DFT (r2SCAN) gives Mn at the Σ5 (210)[001] symmetric tilt grain boundary in fcc Rh (substituting for Rh 1.2 Å from the boundary plane, one solute atom per 0.81 nm²) (remark: this method missed its lab check) a segregation energy from a substitutional site in bulk Rh (negative if bound) of -0.09 eV.
a collision-limit estimate on ωB97M-V//PBE0-D3(BJ) gives the gas-phase reaction TiCl2(NH2)2 → TiCl(NH2)2 + Cl (remark: not checked against measurements) a log10 of an upper bound on the high-pressure rate constant in s⁻¹ (200 °C) of -26.7, a log10 of an upper bound on the high-pressure rate constant in s⁻¹ (300 °C) of -19.1 and a log10 of an upper bound on the high-pressure rate constant in s⁻¹ (400 °C) of -13.8.
DFT (r2SCAN) predicts that an In atom (neighbours O at 2.13, 2.14, 2.16, 2.17, 2.22 and 2.43 Å; nearest metal Ga at 3.06 Å; 3.64 Å from the defect) at an O vacancy (charge +1; the missing O was bonded to 3 Ga; nearest metals Ga at 1.5 Å, Ga at 2.4 Å, Ga at 2.7 Å, Ga at 2.8 Å and Ga at 3.1 Å) in amorphous In-Ga oxide (In:Ga = 1:5) (remark: not checked against measurements; a learned potential made the glass; it may ionize in a larger cell; this method's Ga and In couplings were 30 to 70% too small in two measured radicals; the isotropic part lacks core polarization; this form is never the stable one in HSE06) has an isotropic ¹¹⁵In hyperfine coupling of 130 MHz, a principal ¹¹⁵In hyperfine value (smallest in size) of 128 MHz, a principal ¹¹⁵In hyperfine value (middle in size) of 129 MHz and a principal ¹¹⁵In hyperfine value (largest in size) of 134 MHz.
r2SCAN+rVV10 gives polar orthorhombic (Pca21) Hf0.5Zr0.5O2 with Y on 6.25% of the cation sites and compensating vacancies on 1.56% of the O sites ((001) film at -1% biaxial strain, one quasi-random Hf15Zr15Y2O63 cell, uniform polarization reversal through the tetragonal structure) (remark: not checked against measurements) a switching barrier of 45.3 meV per formula unit, an energy of the reversed state relative to the start, with the dopants left in place of 17.4 meV per formula unit and a spontaneous polarization (half the charge switched along c) of 51.4 μC/cm².
rev-vdW-DF2//r2SCAN+rVV10 predicts that the reaction MoCl5 → MoCl4* + Cl* at a full inhibitor layer of pyridine (bound by pyridine → pyridine*; 2.5 per nm²), less one molecule per cell, on clean Ru(0001) (in-plane cell area 1.57 nm²) (remark: not checked against measurements) has a transition-state energy (relative to the separated reactants) of -5.11 eV, an activation barrier (from the adsorbed state) of 0.11 eV, a shift of the transition-state energy by the inhibitor (inhibited less uninhibited surface, each at its best site) of -0.03 eV and a reaction energy (from the separated reactants to the adsorbed products) of -5.51 eV.
scalar-relativistic r2SCAN gives an isolated system of one neutral argon atom and one neutral yttrium atom (lowest state identified, spin-unrestricted SCF) an expectation value of S² (2 Å apart) of 0.82, an expectation value of S² (2.2 Å apart) of 1.20, an expectation value of S² (2.4 Å apart) of 1.22, an expectation value of S² (2.6 Å apart) of 1.23, an expectation value of S² (2.8 Å apart) of 1.23 and an expectation value of S² (3 Å apart) of 1.23.
ωB97X-D3(BJ) predicts that gaseous Ir(CNMe) (name: (methyl isocyanide)iridium) has a Ir-C distance (center to ligand) of 1.805 Å.
DFT (PBEsol) predicts that defective CaTiO3 in the perovskite structure with 1 Ca vacancy and 2 Ti-site Nb per 8 f.u. (lowest-energy configuration found, zero stress, space group P1, pseudocubic axes with a ≤ b ≤ c) (remark: the same calculation in r2SCAN+rVV10 missed its lab check; the cell is polar, so this may be a frozen ferroelectric's response) has a soft-mode frequency along a of 97 cm-1, a soft-mode frequency along b of 117 cm-1, a soft-mode frequency along c of 86 cm-1, a soft-mode share of the ionic permittivity along a of 0.31, a soft-mode share of the ionic permittivity along b of 0.36 and a soft-mode share of the ionic permittivity along c of 0.11.
RPBE gives the TaSi2/Cl/TaSi2 stack ((0001)-oriented C40 leads, 6.7 Cl atoms/nm²) (layers listed bottom to top, close-packed directions aligned) (remark: the same calculation in r2SCAN missed its lab check; an idealized interface; the parted faces rebuild) a work of separation (at the weakest cut) of 0.21 J/m².
ωB97M-V/SMD//B3LYP-D4 with 12 explicit outer waters predicts that the [RuO(NH3)(H2O)4]²⁺ complex in water (octahedral, spin multiplicity 3) has a total intrinsic atomic orbital charge on the outer waters of 0.64 e.
ωB97M-V//ωB97X-D3(BJ) predicts that the gas-phase dissociation CF3CF=CH2⁻ → CF3 + CH2=CF⁻ (parent molecule: 2,3,3,3-tetrafluoropropene) (remark: not checked against measurements; the ion is at best metastable) has a dissociation energy at 0 K of 2.68 eV.
r2SCAN-D4/SMD//B3LYP-D4 gives hydrolytic Si–N scission by liquid H2O in a Si(OH)3-NH2 cluster representing silicon nitride (associative pathway in pure water, 4 extra explicit H2O) (remark: this method missed its lab check; in ωB97M-V/SMD it lies below a neighboring minimum, so is no barrier from that side) a Gibbs energy of the second transition state relative to the separated reactants (2 H transfers, 25 °C) of 20.4 kJ/mol.
r2SCAN + a Boltzmann size-effect model predicts that orthorhombic LaPt [Cmcm] ((010)-oriented single crystal, current in the (010) plane at 90° to [100], completely diffuse boundary scattering at the surfaces) (remark: not checked against measurements; its bulk resistivity comes from a calculation that missed its lab check) has a square-wire resistivity at 295 K (5 nm wide) of 28.4 μΩ cm, a square-wire resistivity at 295 K (10 nm wide) of 21.0 μΩ cm and a square-wire resistivity at 295 K (20 nm wide) of 17.4 μΩ cm.
ωB97M-V/SMD//B3LYP-D4 with 12 explicit outer waters plus a DLPNO-CCSD(T) correction found without them predicts that the aqueous reaction of [WO2(C4H4O6)(OH)]⁻ with H2O to give [WO2(C4H3O6)(OH)(H2O)]²⁻ and H⁺ (ligand, in any protonation state: L-tartrate) (remark: the same calculation in ωB97M-V/SMD missed its lab check; the method's mean absolute error on like measurements is 1.9 log units) has a pKa at 25 °C of 4.4.
PBEsol on r2SCAN geometries gives a neutral Va_Ni center in orthorhombic NiSi [Pnma] (remark: not checked against measurements) a formation energy (against bulk Ni) of 2.07 eV.
PBEsol ΔSCF on r2SCAN+rVV10 geometries predicts that a Cl atom (in Cl3MoO; bonded to Mo, and to Cu of the surface) of reacted MoOCl4 (split into Cl3MoO (on Cu) and Cl (on Cu)) on clean Cu(111) (adsorbed at a surface density of 1.14 × 10¹⁴ per cm²) (remark: its lab check passed, but had no case like this; other products may be lower) has a core-level Cl 2p3/2 binding energy (from the Fermi level, calibrated to one measured line) of 198.46 eV.
rev-vdW-DF2 predicts that *CH3CH(CH)CH3 → *CH3CH(C)CH3 + *H on the Al/Ni-terminated NiAl(110) facet (remark: not checked against measurements) has a reaction energy (each species adsorbed separately) of -0.33 eV.
r2SCAN+rVV10 predicts that Si at the coincidence interface of Ir(111) with two sheets of graphene (one solute in every 0.83 nm², 13:16 surface cells coincident, 13.9° twist, graphene lattice strained by -0.5% and -0.5%) (remark: the same calculation in r2SCAN missed its lab check; an idealized interface, with no sites tried inside the graphene) has a Rice-Wang change in the work of separation per solute atom (negative if embrittling) (solute on the graphene fracture surface) of 5.51 eV and a change in the work of separation per area (solute on the graphene fracture surface) of 1.07 J/m².
hybrid DFT (HSE06) predicts that an H interstitial near the interface of pseudomorphic Al0.25Ga0.75N with GaN(0001) (Al0.25Ga0.75N on N-face GaN(000-1), interface 2, 2.5 Å deep in the GaN, 1 N neighbours for q = +1, 3 Ga for q = -1) (remark: one site in one model; this method missed its lab check) has a transition level above valence band of GaN (+1/-1) of 2.87 eV, a transition level below conduction band of GaN (+1/-1) of 0.35 eV, a transition level above valence band of Al0.25Ga0.75N (+1/-1) of 3.05 eV and a transition level below conduction band of Al0.25Ga0.75N (+1/-1) of 0.66 eV.
LAK predicts that L10 TiGa [P4/mmm] (remark: not checked against measurements) has a product ρλ of resistivity and mean free path (constant mean free path, along a) of 9.03 ×10⁻¹⁶ Ω m², a product ρλ of resistivity and mean free path (constant mean free path, along c) of 12.5 ×10⁻¹⁶ Ω m² and a product ρλ of resistivity and mean free path (constant mean free path, averaged over directions) of 9.96 ×10⁻¹⁶ Ω m².
DFT (r2SCAN) predicts that one impact of a neutral 8 eV He atom on clean W(100) (incident along the normal, on a line that passes 1.63 Å from W at the top and 1.06 Å from W 1.5 Å below the top, slab at 0 K, at the moment of the greatest force on the projectile) (remark: not checked against measurements; one trajectory, not a mean) has a potential energy (relative to the slab at rest and the projectile far away) of 6.80 eV.
HSE06 on r2SCAN geometries gives an In atom (bonded to 5 O; 3.92 Å from the defect) at an O vacancy (charge 0; the missing O was bonded to 1 In, 1 Ga and 1 Zn; nearest metals Zn at 1.4 Å, Ga at 1.7 Å, In at 1.9 Å, Zn at 2.8 Å and Zn at 3.4 Å) in a-InGaZnO4 (low density, 5.53 g/cc) (remark: such values missed their lab check, which had only other elements; a learned potential made the glass; the sign means little, as η is near 1) a quadrupole coupling C_Q of ¹¹⁵In of 263 MHz.
DFT (LDA) gives Be-Ge co-doped wurtzite AlN with 4.17% Be and 4.17% Ge on the cation sites (σ = 0, monodomain, single SQS configuration, Al44Be2Ge2N48) (remark: not checked against measurements) an elastic constant C11 of 394 GPa, an elastic constant C12 of 141 GPa, an elastic constant C13 of 111 GPa, an elastic constant C33 of 372 GPa and an elastic constant C44 of 115 GPa.
DD-PBE0 on HSE06 geometries gives Ge_Si–Va_Si in Si (charge -1, spin 3/2, about C3v symmetry, nucleus: Ge with 3 Si at 2.44 Å, part of the defect, 3.43 Å from the atom with the most spin) (remark: the ground state is unsure) a net spin on the atom (in its Voronoi cell) of 0.279 electrons.
DD-RSH-CAM gives a F_O center in tetragonal ZrSiO4 [I4_1/amd] a distance from the F atom to its nearest neighbour, Si (charge +1) of 1.65 Å, a displacement of the F atom from the lattice site (charge +1) of 0.18 Å, a distance from the F atom to its nearest neighbour, Zr (charge -1) of 2.07 Å and a displacement of the F atom from the lattice site (charge -1) of 0.16 Å.
transition-state theory on r2SCAN+rVV10 gives the etch step *Ti + *OH + HF(g) + H2O(g) → *Ti-F + H2O(g) + H2O(g) (HF turning OH into H2O, with H2O as the proton's relay) on anatase TiO2(001) with 4.7 terminal OH groups per nm², hydroxylated (1.28 nm² slab cell) (remark: not checked against measurements; the products lie above the transition state) a log10 of the rate constant of crossing the barrier in s⁻¹ (from the adsorbed state, 25 °C) of 4.3, a log10 of the rate constant of crossing the barrier in s⁻¹ (from the adsorbed state, 250 °C) of 7.7 and a log10 of the rate constant of crossing the barrier in s⁻¹ (from the adsorbed state, 600 °C) of 9.6.
DD-RSH-CAM predicts that an Ir_C center in zinc-blende SiC has a distance from the Ir atom to its nearest neighbour, Si (charge +1) of 2.19 Å and a displacement of the Ir atom from the lattice site (charge +1) of 0.00 Å.
PBE0-D3(BJ)//ωB97X-D3(BJ) predicts that the gas-phase dissociative ionization e⁻ + AlH3(SMe2) → AlH3 + Me2S⁺ + 2 e⁻ (remark: not checked against measurements) has a thermochemical threshold energy at 0 K of 9.41 eV.
ωB97M-V//ωB97X-D3(BJ) gives O⁻ production by DEA to gas-phase HCO with CH as the neutral fragment (remark: not checked against measurements) a thermochemical threshold energy at 0 K of 6.82 eV.
transition-state theory on HSE06-D3(BJ)//r2SCAN+rVV10 gives MoO2Cl2 adsorbed on a full inhibitor layer of pyridine (bound by pyridine → pyridine*; 2.1 per nm²), less one molecule per cell, on amorphous SiO2 with 4.1 OH per nm² (1.45 nm² cell, gas at 10 Pa) (remark: not checked against measurements; one patch of a glass that a learned potential made; the slab has a lower form; with estimated vibrations) a log10 of the equilibrium fractional coverage by the intact molecule, ignoring reactions (400 °C) of -5.6.
DFT (PBEsol) gives layered hexagonal (held flat) GaN with Ca on 25% of the cation sites and Hf on 25% of the cation sites (stress-free, one quasi-random Ga24Ca12Hf12N48 cell) (remark: not checked against measurements) an energy relative to the wurtzite phase of 112.6 meV per formula unit.
ωB97X-D3(BJ) predicts that gaseous Ta(NMe2)4⁺ (singlet, cation of: tetrakis(dimethylamido)tantalum) has a Ta-N distance (center to ligand) of 1.941 Å, a smallest N-Ta-N angle of 108 degrees and a largest N-Ta-N angle of 111 degrees.